formula & case & functional & d(O_ads–Ti_surf), shortest [Å] & d(H_ads–N_surf), shortest [Å] & Bader charge of the adsorbate [e] \\
\hline
clean TiN (100) facet & ethanol adsorbed, 1.16 nm² supercell & r²SCAN+rVV10 & 2.28 & 2.18 & -0.03 \\